Simulation summary

a single Mn adatom on W(110)
functional: PBEsol
remark: the same calculation in r2SCAN+rVV10 missed its lab check on barriers
ΔE_hop, easy direction: 0.417 eV

substitutional F at a site 2.1 Å below the Ru(0001) surface
functional: rev-vdW-DF2
remark: this method missed its lab check on pure metals
ΔE for host + HF(g) → host with F replacing one Ru + ½ H2(g) + Ru(s): 4.39 eV
segregation energy ΔE_seg referenced to a like site 4.2 Å beneath the surface (negative values favour this site): 0.03 eV

organosilicate glass (SiCOH) with one methyl group to three Si (modelled as Si30C10O55H30), reaction Si-CH3 + HF → Si-F + CH4 of one molecule with one Si-CH3 bond, at one 1.84 Å bond picked as typical, with the attacked Si bonded to 3 O and 1 C, and the leaving C to 3 H and 1 Si at angles of 111°, 111° and 111° to the bond
functional: rev-vdW-DF2 on r2SCAN+rVV10 geometries
remark: the same calculation in r2SCAN+rVV10 missed its lab check on reaction energies; the glass is a bond-switching model
ΔE_r (free gas + empty glass → reacted glass + free gaseous byproduct, < 0 if favorable): -1.34 eV

P21/c monoclinic phase of ZrO2 with Mg dopants at 3.12% of cation sites and charge-neutralizing O vacancies at 1.56% of sites, no applied stress, one SQS realization with cell contents Zr31MgO63
functional: r2SCAN+rVV10
remark: not checked against measurements
computed electronic band gap (counting any defect levels): 4.0 eV

gas-phase Se(CF3)Cl fragmentation yielding SeCl and CF3
functional: ωB97M-V//ωB97X-D3(BJ)
remark: not checked against measurements
D_0: 2.54 eV

β-Si3N4 [P63/m], Hf on Si's site, charge -1, spin 1/2, about Cs symmetry, nucleus: Si with 4 N at 1.65 to 1.75 Å, 3.06 Å from the atom with the most spin, mean of 2 alike
functional: r2SCAN on HSE06 geometries
spin density integrated over the atom's Voronoi cell: 0.015 electrons

hydroxylated m-HfO2(-111) slab with 2.3 singly coordinated and 2.3 bridge-bonded OH groups per nm² of surface, surface Hf atom (bonded to 6 O, and to O of the adsorbate; 2.0 Å below the adsorbate-free surface's top heavy atom) beside intact adsorbed hexafluoroacetylacetone (enol), adsorbate coverage of 0.76 per nm²
functional: PBEsol ΔSCF on r2SCAN+rVV10 geometries
remark: its lab check passed, but had no case like this; at best metastable, as a reacted form is lower; a bond of the surface opens; less sure for a transition metal in a compound
Hf 4f7/2 core-level shift with respect to the substrate line: 0.04 eV

gas-phase dissociative ionization e⁻ + Sn(SiMe3)Cl3 → SnCl3⁺ + SiMe3 + 2 e⁻
functional: PBE0-D3(BJ)//ωB97X-D3(BJ)
remark: not checked against measurements
reaction threshold energy from thermochemistry at 0 K: 11.75 eV

amorphous In-Ga-Zn oxide (In:Ga:Zn = 3:1:2), In atom (neighbours O at 2.04, 2.13, 2.16, 2.26, 2.33 and 2.37 Å; nearest metal Zn at 3.03 Å; 3.87 Å from the defect) at interstitial H (charge 0; as H on metal; nearest metals Zn at 1.7 Å, Zn at 1.8 Å, Zn at 3.0 Å, In at 3.6 Å and In at 3.7 Å)
functional: LAK on r2SCAN geometries
remark: a learned potential made the glass; the structure isn't a minimum in HSE06; the isotropic part lacks core polarization; this form is never the stable one in HSE06
¹¹⁵In Fermi contact hyperfine coupling: -66.7 MHz
smallest-magnitude principal value of the ¹¹⁵In hyperfine tensor: -65.8 MHz
¹¹⁵In HFCC (intermediate-magnitude principal component): -66.3 MHz
principal value of A(¹¹⁵In) with the largest magnitude: -68.0 MHz

gaseous GeMe3(OSiMe3), name: trimethyl(trimethylsiloxy)germane
functional: ωB97X-D3(BJ)
ZPE: 6.174 eV

gas-phase dissociative ionization e⁻ + WF5(SMe) → WF4(SMe)⁺ + F + 2 e⁻
functional: B2GP-PLYP-D3(BJ)//ωB97X-D3(BJ)
remark: not checked against measurements
reaction threshold energy from thermochemistry at 0 K: 12.55 eV

I/HfSi(210) (adatom, Si-terminated surface, b < c < a)
functional: detailed balance with unit sticking on rev-vdW-DF2
remark: this method missed its lab check on binding energies
log10 k_des(200 °C) in s⁻¹: -16.9
log10 k_des(300 °C) in s⁻¹: -11.6
log10 k_des(400 °C) in s⁻¹: -7.8

gas-phase reaction MoO2Br2 + SiH3NHSiH3 → MoO2(N(SiH3)2)Br + HBr, second reactant: a molecular model of an imide bridge; surface modeled: silicon nitride
functional: ωB97M-V//ωB97X-D3(BJ)
κ_Eck at 100 °C for the highest-lying TS: 1.3
κ_Eck at 200 °C for the highest-lying TS: 1.2
κ_Eck at 300 °C for the highest-lying TS: 1.1
κ_Eck at 400 °C for the highest-lying TS: 1.1

monoclinic ZrO2 [P21/c], N on O's site next to interstitial H, charge +1, spin 1/2, on the O site with 3 Zr at a mean 2.09 Å, about C1 symmetry, nucleus: Zr with 6 O at 2.05 to 2.23 Å and 1 N at 2.37 Å, 2.37 Å from the atom with the most spin
functional: r2SCAN on HSE06 geometries
remark: this charge is never the stable one; the isotropic part is numerically unsure by about 3 MHz; the isotropic part lacks core polarization; in a test radical the isotropic part was over 25% off the all-electron value
⁹¹Zr isotropic hyperfine coupling constant: -4.27 MHz

gaseous TeOF, name: fluorooxotellurium
functional: binary-encounter-Bethe (BEB) theory on Hartree-Fock orbitals with an ωB97M-V threshold
remark: not checked against measurements
peak total electron-impact ionisation cross-section: 6.14 Å²
incident electron energy at maximum ionization cross section: 84 eV

gas-phase ion-pair formation e⁻ + FeCpCl(CO) → FeCp(CO)⁺ + Cl⁻ + e⁻
functional: r2SCAN-D4//ωB97X-D3(BJ)
remark: not checked against measurements; a ground state's spin is unsure
reaction threshold energy from thermochemistry at 0 K: 7.32 eV